At the rVV10 level, PbSnS2 in Amm2 (+1% biaxial strain in the (001) plane) shows an electron effective mass of 0.16 electron masses.
At the DFT-PBEsol level, In4 O9 Sr3 in R32, no. 155 shows an electron effective mass of 0.29 electron masses.
At the DFT (r2SCAN) level, MgCdHg2S4 in Pmm2 shows an electron effective mass of 0.13 electron masses.
At the r2SCAN+rVV10 level, C4H4O2 in P21 shows an electron effective mass of 1.69 electron masses.